Calculated properties

r2SCAN-D4//ωB97X-D3(BJ) gives the gas-phase dissociative electron attachment e⁻ + Ni(NMe2)2 → Ni(NMe2) + NMe2⁻ (remark: not checked against measurements; a ground state's spin is unsure) a 0 K thermochemical threshold energy of 2.52 eV.
r2SCAN-D4//ωB97X-D3(BJ) gives the reaction Fe(CO)2(NO)2(g) + e⁻ → Fe(CO)2(NO)(g) + NO⁻(g) (remark: not checked against measurements) a 0 K thermochemical threshold energy of 2.26 eV.
r2SCAN-D4//ωB97X-D3(BJ) predicts that the gas-phase DEA channel Ca(OH)2 + e⁻ → Ca(OH)⁻ + OH (remark: not checked against measurements) has a 0 K thermochemical threshold energy of 3.87 eV.
r2SCAN-D4//ωB97X-D3(BJ) predicts that the electron-induced heterolytic cleavage WH2F3 → WH2F2⁺ + F⁻ in the gas phase (remark: not checked against measurements) has a 0 K thermochemical threshold energy of 9.86 eV.